{"compound": "LuLi5", "space_group": "C2/m", "method": "DFT (PBEsol)", "transverse speed of sound in a polycrystal [km/s]": 1.703, "elastic Debye temperature [K]": 205.2}
{"compound": "FeRh5Pt4", "space_group": "P4/mmm", "method": "DFT (PBEsol)", "remark": "not the ground state", "transverse speed of sound in a polycrystal [km/s]": 2.797, "elastic Debye temperature [K]": 387.0}
{"compound": "MnPt2Sn4", "space_group": "R-3m", "method": "DFT (PBEsol)", "transverse speed of sound in a polycrystal [km/s]": 1.958, "elastic Debye temperature [K]": 237.1}
{"compound": "Sc8AlInSe2S4", "space_group": "C2/m", "method": "PET-OMAD-S (machine-learned potential)", "transverse speed of sound in a polycrystal [km/s]": 3.131, "elastic Debye temperature [K]": 389.1}
{"compound": "Tl3In5Te4", "space_group": "P3m1", "method": "PET-OMAD-S (machine-learned potential)", "transverse speed of sound in a polycrystal [km/s]": 1.288, "elastic Debye temperature [K]": 136.2}
{"compound": "Cu4Cd2Si2TeSe7", "space_group": "Cm", "method": "PET-MAD-S 1.6 (machine-learned potential)", "transverse speed of sound in a polycrystal [km/s]": 1.871, "elastic Debye temperature [K]": 218.5}
{"compound": "Li3AgHg2Si2Se8", "space_group": "P1", "method": "PET-MAD-S 1.6 (machine-learned potential)", "transverse speed of sound in a polycrystal [km/s]": 1.645, "elastic Debye temperature [K]": 188.8}
{"compound": "Fe3Pt2Ni", "space_group": "P4/mmm", "method": "DFT (PBEsol)", "transverse speed of sound in a polycrystal [km/s]": 2.859, "elastic Debye temperature [K]": 407.9}
{"compound": "Ga3AlP2NAs", "space_group": "Pm", "method": "DFT (PBEsol)", "transverse speed of sound in a polycrystal [km/s]": 3.355, "elastic Debye temperature [K]": 422.0}
{"compound": "YRu4As10P2", "space_group": "P1", "method": "SevenNet-l3i5 (machine-learned potential)", "transverse speed of sound in a polycrystal [km/s]": 2.144, "elastic Debye temperature [K]": 274.8}
{"compound": "Nb3VIr4", "space_group": "I4/mmm", "method": "PET-OMAD-S (machine-learned potential)", "transverse speed of sound in a polycrystal [km/s]": 2.573, "elastic Debye temperature [K]": 347.8}
{"compound": "Ba3Sr5Mg", "space_group": "Imm2", "method": "PET-MAD-S 1.6 (machine-learned potential)", "transverse speed of sound in a polycrystal [km/s]": 1.491, "elastic Debye temperature [K]": 131.4}
{"compound": "Cu4Pt4Au", "space_group": "Imm2", "method": "EAM (force field)", "transverse speed of sound in a polycrystal [km/s]": 1.714, "elastic Debye temperature [K]": 242.3}
{"compound": "CdInGaSiAs4", "space_group": "I-4", "method": "DFT (PBEsol)", "transverse speed of sound in a polycrystal [km/s]": 2.502, "elastic Debye temperature [K]": 285.6}
{"compound": "Hf3TiTa4Si4", "space_group": "Amm2", "method": "PET-OMAD-S (machine-learned potential)", "transverse speed of sound in a polycrystal [km/s]": 2.026, "elastic Debye temperature [K]": 263.5}
{"compound": "W2Ru4IrPt", "space_group": "Amm2", "method": "MACE-MPA-0 (machine-learned potential)", "transverse speed of sound in a polycrystal [km/s]": 3.300, "elastic Debye temperature [K]": 448.2}
{"compound": "Zn8S6TeSe", "space_group": "Pm", "method": "Stillinger-Weber (force field)", "transverse speed of sound in a polycrystal [km/s]": 2.666, "elastic Debye temperature [K]": 321.2}
{"compound": "CsRu2AsP", "space_group": "Cmcm", "method": "SevenNet-0 (machine-learned potential)", "transverse speed of sound in a polycrystal [km/s]": 1.692, "elastic Debye temperature [K]": 195.5}
{"compound": "Ba3Ca3As4P2", "space_group": "R32", "method": "DFT (r2SCAN)", "transverse speed of sound in a polycrystal [km/s]": 2.557, "elastic Debye temperature [K]": 269.8}
{"compound": "Ru2CoCuAl4", "space_group": "P4mm", "method": "DFT (PBEsol)", "transverse speed of sound in a polycrystal [km/s]": 3.737, "elastic Debye temperature [K]": 531.0}
{"compound": "SnNi2S3", "space_group": "P-3m1", "method": "DFT (PBEsol)", "transverse speed of sound in a polycrystal [km/s]": 2.335, "elastic Debye temperature [K]": 306.1}
{"compound": "RuCu3Ni5", "space_group": "Imm2", "method": "MACE-MPA-0 (machine-learned potential)", "transverse speed of sound in a polycrystal [km/s]": 2.802, "elastic Debye temperature [K]": 411.8}
{"compound": "La4NiPdN4", "space_group": "Cmmm", "method": "PET-OMat-S (machine-learned potential)", "transverse speed of sound in a polycrystal [km/s]": 2.502, "elastic Debye temperature [K]": 320.5}
{"compound": "Mg2NiPdO6", "space_group": "R3", "method": "DFT (PBEsol)", "transverse speed of sound in a polycrystal [km/s]": 3.950, "elastic Debye temperature [K]": 611.9}
{"compound": "Cu4In2SnSb", "space_group": "Pm", "method": "DFT (r2SCAN)", "transverse speed of sound in a polycrystal [km/s]": 1.695, "elastic Debye temperature [K]": 216.8}
{"compound": "Cu4In2Al2S6TeSe", "space_group": "P1", "method": "PET-OMat-S (machine-learned potential)", "transverse speed of sound in a polycrystal [km/s]": 2.452, "elastic Debye temperature [K]": 293.4}
{"compound": "Mn2ZnAl", "space_group": "P4/mmm", "method": "DFT (PBEsol)", "transverse speed of sound in a polycrystal [km/s]": 3.454, "elastic Debye temperature [K]": 489.3}
{"compound": "KAlTi2O6", "space_group": "C2/c", "method": "DFT (PBEsol)", "transverse speed of sound in a polycrystal [km/s]": 3.224, "elastic Debye temperature [K]": 438.5}
{"compound": "Cs4Au2AsP", "space_group": "Amm2", "method": "PET-OMat-S+D3(BJ) (machine-learned potential)", "transverse speed of sound in a polycrystal [km/s]": 1.118, "elastic Debye temperature [K]": 113.9}
{"compound": "Na2LaSbTe3S", "space_group": "Pm", "method": "DFT (PBEsol)", "transverse speed of sound in a polycrystal [km/s]": 1.743, "elastic Debye temperature [K]": 185.5}
{"compound": "Ti3VMoC5", "space_group": "Cm", "method": "PET-OMAD-S (machine-learned potential)", "transverse speed of sound in a polycrystal [km/s]": 5.110, "elastic Debye temperature [K]": 793.2}
{"compound": "Hf2TiPt2NiAl3", "space_group": "Amm2", "method": "DFT (PBEsol)", "transverse speed of sound in a polycrystal [km/s]": 2.636, "elastic Debye temperature [K]": 347.8}